DFT results

Crystal  Theory  Remark  Relative energy vs. the R-3c polymorph [meV atom⁻¹]
ilmenite lithium niobate  DFT (PBEsol)  doubtful: it includes the strain energy of another functional's geometry  -5.15